| Crystal | Symmetry | Case | Functional | Remark | Result |
|---|---|---|---|---|---|
| PdSi3P2 | #1 | Ge_Si (site 6 of 6), 1 out of 18 | TM | doubtful: the cell isn't fully relaxed | computed gap between filled and empty levels 0.000 eV |
| Al3Ga5Sb8 | #8 | - | LDA | - | computed gap between filled and empty levels 0.191 eV |
| kesterite SnZnCu2Se4 | - | - | HSE | - | computed gap between filled and empty levels 0.797 eV |
| monoclinic NbInO4 | - | Ru_In, 1 out of 4 | r2SCAN+rVV10 | - | computed gap between filled and empty levels 0.680 eV |
| HfTiZn2 | P4/mmm | neutral Ti-on-Zn antisite, 32-atom cell | r²SCAN | doubtful: the moment doesn't fit the electron count, so bands are partly filled on this k-mesh | computed gap between filled and empty levels 0.000 eV |
| kesterite ZnCu2GeTe4 | - | Mn_Ge, 1 out of 4 | LDA | doubtful: the moment doesn't fit the electron count, so bands are partly filled on this k-mesh | computed gap between filled and empty levels 0.000 eV |
| GaInAs2 | #146 | Si_Ga (site 1 of 2), 25% Si doping | HSE | - | computed gap between filled and empty levels 0.000 eV |
| Ag6GeSO8 | #141 | W_Ag (5-fold site), 1 out of 12 | HSE | doubtful: the run may have ended in a false, metastable or unconverged electronic or spin state | computed gap between filled and empty levels 0.000 eV |
| juangodoyite CuNa2C2O6 | - | Pb_Na, 1 out of 8 | HSE | - | computed gap between filled and empty levels 0.017 eV; net spin moment of the cell 3 μB; largest spin moment on one atom 0.744 μB |
| HgZnSeTe | R3m | Cu substituting for Hg (next to 3 Se and 1 Te), 1 in 8 | LDA | - | computed gap between filled and empty levels 0.000 eV |
| Al7PAs6 | #160 | neutral V_As (site 4 of 6), periodic cell with 42 atoms | HSE03 | - | computed gap between filled and empty levels 0.000 eV; net spin moment of the cell 1 μB; largest spin moment on one atom 0.072 μB |
| MnCr2Se4 | P-1 | neutral Cr-on-Mn antisite, 28-atom cell | TASK | - | computed gap between filled and empty levels 0.000 eV |